Simulation summary

Crystal & Symmetry & Method & Lowest optical phonon at the zone centre (negative if imaginary) [cm⁻¹] \\
\hline
NbTaTiO$_{6}$ & C2/m, monoclinic & SevenNet-0 (machine-learned potential) & 33.27 \\